Computed values

| crystal | symmetry | system | lab value | functional | result |
|---|---|---|---|---|---|
| Sn₅ZnO₆ | P4mm | - | - | r²SCAN+D3(BJ) | lattice parameter a 3.819 Å; c lattice constant 14.10 Å; ρ_calc 6.098 g/cm^3; average nearest-neighbor distance 2.161 Å |
| half-Heusler ZrPdSn | - | - | a = 6.321 Å (AgAsMg type, powder), density 8.32 g/cm³ (AgAsMg type, powder, X-ray density) | DFT-PBE | lattice parameter a 6.391 Å; ρ_calc 8.050 g/cm^3; average nearest-neighbor distance 2.767 Å; shortest Sn–neighbor distance in the first coordination shell 2.767 Å; maximum first-shell Sn–neighbour separation r_max 2.767 Å |
| Cd₇S₅Se₂ | R3m | biaxial ε∥ = -4.5%, (0001) plane | - | DFT-PBE | lattice parameter a 4.058 Å; c lattice constant 75.73 Å; ρ_calc 5.097 g/cm^3; average nearest-neighbor distance 2.555 Å; shortest Cd–neighbor distance in the first coordination shell 2.537 Å; maximum first-shell Cd–neighbour separation r_max 2.655 Å |
| ZrCo₆Ge₃Si₃ | P-6m2 | biaxial ε∥ = +1%, (0001) plane | - | DFT-PBEsol | lattice parameter a 4.968 Å; c lattice constant 7.568 Å; ρ_calc 7.668 g/cm^3; average nearest-neighbor distance 2.376 Å; shortest Co–neighbor distance in the first coordination shell 2.339 Å; maximum first-shell Co–neighbour separation r_max 2.572 Å |
| Li₂FeCuO₄ | I-4m2 | [001] axis strained uniaxially by -1.5% | - | DFT-PBEsol | lattice parameter a 4.049 Å; c lattice constant 8.159 Å; ρ_calc 4.896 g/cm^3; average nearest-neighbor distance 1.935 Å; shortest Fe–neighbor distance in the first coordination shell 1.830 Å; maximum first-shell Fe–neighbour separation r_max 2.026 Å |
| Ca2MnOsO6 | I4/m | - | - | PBE+U | lattice parameter a 5.508 Å; c lattice constant 8.074 Å |
| NbMoAl10 | R-3 | - | - | DFT-r2SCAN | lattice parameter a 4.950 Å; c lattice constant 26.35 Å; ρ_calc 4.086 g/cm^3; average nearest-neighbor distance 2.710 Å |
| ordered ZnGe₀.₅Si₀.₅N₂ | P2₁ | [100] axis strained uniaxially by -1% | - | DFT-PBE | lattice parameter a 5.344 Å; b 5.159 Å; c lattice constant 6.429 Å; ρ_calc 5.387 g/cm^3; average nearest-neighbor distance 1.854 Å; shortest Ge–neighbor distance in the first coordination shell 1.858 Å |
| BiRuO₃ | R3c | - | - | DFT-PBE | lattice parameter a 5.796 Å; c lattice constant 12.73 Å; ρ_calc 9.631 g/cm^3; average nearest-neighbor distance 2.129 Å; shortest O–neighbor distance in the first coordination shell 2.067 Å; maximum first-shell O–neighbour separation r_max 2.079 Å |
| Co₃NiCu | R3m | [0001] axis strained uniaxially by -0.8% | - | DFT-PBEsol | lattice parameter a 2.458 Å; c lattice constant 30.15 Å; ρ_calc 9.443 g/cm^3; average nearest-neighbor distance 2.421 Å; shortest Cu–neighbor distance in the first coordination shell 2.458 Å; maximum first-shell Cu–neighbour separation r_max 2.514 Å |
| Cs₂AgBiBr₆ double perovskite | - | - | a = 11.271 Å (double perovskite) | DFT-PBEsol | lattice parameter a 11.19 Å; ρ_calc 5.038 g/cm^3; average nearest-neighbor distance 3.002 Å; shortest Bi–neighbor distance in the first coordination shell 2.841 Å; maximum first-shell Bi–neighbour separation r_max 2.841 Å |
| Co₂Al₅ | C2/m | - | Co2Al5 (P63/mmc): density 4.329 g/cm³ (X-ray) | DFT (LDA) | lattice parameter a 11.64 Å; b 2.670 Å; c lattice constant 6.226 Å; ρ_calc 4.545 g/cm^3; average nearest-neighbor distance 2.451 Å; lattice angle β of the conventional cell 107.3 ° |
| Al₂NP | P-6m2 | under 6 GPa | - | PBE+D3(BJ) | lattice parameter a 3.630 Å; c lattice constant 5.182 Å; ρ_calc 2.779 g/cm^3; average nearest-neighbor distance 2.096 Å; shortest P–neighbor distance in the first coordination shell 2.096 Å; maximum first-shell P–neighbour separation r_max 2.096 Å |
| ordered SnS₁.₅Te₀.₅ | P3m1 | biaxial ε∥ = +2.4%, (0001) plane | - | PBE+D3(BJ) | lattice parameter a 3.837 Å; c lattice constant 23.71 Å; ρ_calc 5.068 g/cm^3; average nearest-neighbor distance 2.683 Å; shortest Sn–neighbor distance in the first coordination shell 2.625 Å; maximum first-shell Sn–neighbour separation r_max 2.926 Å |
| Li₃Ti₈O₁₆ | P-4m2 | [001] axis strained uniaxially by -1.5% | - | DFT-PBEsol | lattice parameter a 5.939 Å; c lattice constant 8.228 Å; ρ_calc 3.775 g/cm^3; average nearest-neighbor distance 1.962 Å; shortest Ti–neighbor distance in the first coordination shell 1.935 Å; maximum first-shell Ti–neighbour separation r_max 2.004 Å |
| Zn2SSe | P-4m2 | +0.75% biaxial strain in the (110) plane | - | DFT-PBE | lattice parameter a 3.952 Å; c lattice constant 5.630 Å; ρ_calc 4.567 g/cm^3; average nearest-neighbor distance 2.405 Å; shortest Se–neighbor distance in the first coordination shell 2.469 Å; maximum first-shell Se–neighbour separation r_max 2.469 Å |
| FeCo₂PtNi₄ | P4mm | - | - | DFT-PBE | lattice parameter a 3.599 Å; c lattice constant 7.205 Å; ρ_calc 10.74 g/cm^3; average nearest-neighbor distance 2.508 Å |
| ordered In₀.₇₅Ga₀.₂₅N | P-43m | - | - | DFT-PBEsol | lattice parameter a 4.864 Å; ρ_calc 6.787 g/cm^3; average nearest-neighbor distance 2.042 Å; shortest Ga–neighbor distance in the first coordination shell 1.974 Å; maximum first-shell Ga–neighbour separation r_max 1.974 Å |
| InBN₂ | P3m1 | - | - | DFT-PBEsol | lattice parameter a 3.040 Å; c lattice constant 5.195 Å; ρ_calc 6.135 g/cm^3; average nearest-neighbor distance 1.704 Å |
| InGaS3 | R3c | +1.6% biaxial strain in the (0001) plane | - | DFT-PBE | lattice parameter a 6.548 Å; c lattice constant 17.13 Å; ρ_calc 4.396 g/cm^3; maximum first-shell S–neighbour separation r_max 2.710 Å; lattice strain perpendicular to the (0001) planes -1.125 % |
| ordered In₀.₇₅Ga₀.₂₅ | Cmmm | biaxial ε∥ = -1.5%, (100) plane | - | DFT-r2SCAN | lattice parameter a 6.385 Å; b 9.447 Å; c lattice constant 3.174 Å; ρ_calc 7.185 g/cm^3; average nearest-neighbor distance 3.174 Å; shortest In–neighbor distance in the first coordination shell 3.174 Å |
| CaMnAsBi | I4/mmm | biaxial ε∥ = +3%, (001) plane | - | DFT-PBE | lattice parameter a 4.465 Å; c lattice constant 20.40 Å; ρ_calc 6.189 g/cm^3; average nearest-neighbor distance 2.918 Å; shortest Ca–neighbor distance in the first coordination shell 3.357 Å; maximum first-shell Ca–neighbour separation r_max 3.421 Å |
| Cs₂Co₂P₂O₇ | Imm2 | - | - | PBE+U | lattice parameter a 5.828 Å; b 9.454 Å; c lattice constant 8.427 Å |
| LiNbO₂ | P3m1 | under 6 GPa | - | PBE+D3(BJ) | lattice parameter a 2.858 Å; c lattice constant 21.07 Å; ρ_calc 5.875 g/cm^3; average nearest-neighbor distance 2.041 Å; shortest O–neighbor distance in the first coordination shell 1.909 Å; maximum first-shell O–neighbour separation r_max 2.145 Å |
| SnBiSbSe₄ | R3m | [0001] axis strained uniaxially by -1% | - | DFT-r2SCAN | lattice parameter a 4.107 Å; c lattice constant 39.16 Å; ρ_calc 6.664 g/cm^3; average nearest-neighbor distance 2.836 Å; shortest Se–neighbor distance in the first coordination shell 2.802 Å; maximum first-shell Se–neighbour separation r_max 3.457 Å |
| In₆Se₅S | Cm | - | - | PBE+D3(BJ) | lattice parameter a 16.65 Å; b 4.001 Å; c lattice constant 12.38 Å; ρ_calc 5.410 g/cm^3; average nearest-neighbor distance 2.624 Å; lattice angle β of the conventional cell 123.8 ° |
| tetragonal PbTiO3 | P4mm | -2.4% biaxial strain in the (110) plane | unstrained PbTiO3 (P4mm): density 7.9 g/cm³ (single crystal); unstrained PbTiO3 (tetragonal, P4mm): a = 3.904, c = 4.151 Å | DFT-PBE | lattice parameter a 3.813 Å; c lattice constant 4.637 Å; ρ_calc 7.470 g/cm^3; average nearest-neighbor distance 1.988 Å; shortest Ti–neighbor distance in the first coordination shell 1.753 Å; maximum first-shell Ti–neighbour separation r_max 1.753 Å |
| Ba₂TiSnO₆ | P4/mmm | biaxial ε∥ = -1%, (001) plane | - | DFT-PBE | lattice parameter a 5.736 Å; c lattice constant 4.150 Å; ρ_calc 6.534 g/cm^3; average nearest-neighbor distance 2.182 Å; shortest O–neighbor distance in the first coordination shell 1.972 Å; maximum first-shell O–neighbour separation r_max 2.084 Å |
| ordered Sn₀.₂₅Ge₀.₇₅Se₀.₅Te₀.₅ | Pm | biaxial ε∥ = -1%, (001) plane | - | rev-vdW-DF2 | lattice parameter a 4.242 Å; b 4.108 Å; c lattice constant 12.09 Å; ρ_calc 5.947 g/cm^3; average nearest-neighbor distance 2.699 Å; shortest Se–neighbor distance in the first coordination shell 2.575 Å |
| ordered Ge₀.₅Sn₀.₅O₂ | Cmmm | - | - | DFT-PBE | lattice parameter a 6.524 Å; b 6.637 Å; c lattice constant 3.077 Å; ρ_calc 6.365 g/cm^3; average nearest-neighbor distance 1.952 Å |
| CdZn₅O₆ | Amm2 | - | - | PBE+D3(BJ) | lattice parameter a 5.929 Å; b 3.223 Å; c lattice constant 18.03 Å; ρ_calc 5.159 g/cm^3; average nearest-neighbor distance 1.902 Å |
| ordered Ge₀.₄Si₀.₆C | P3m1 | biaxial ε∥ = -3%, (0001) plane | - | DFT-PBE | lattice parameter a 3.064 Å; c lattice constant 13.03 Å; ρ_calc 4.542 g/cm^3; average nearest-neighbor distance 1.889 Å; shortest Ge–neighbor distance in the first coordination shell 1.912 Å; maximum first-shell Ge–neighbour separation r_max 2.000 Å |